Simulation summary

Compound & System & Functional & Remark & Electron affinity χ [eV] \\
\hline
ordered In$_{0.5}$Ga$_{0.5}$Se & ultrathin sheet, bilayer, 180° twist, Se on top of Ga & PBE+D3 & doubtful & 4.34 \\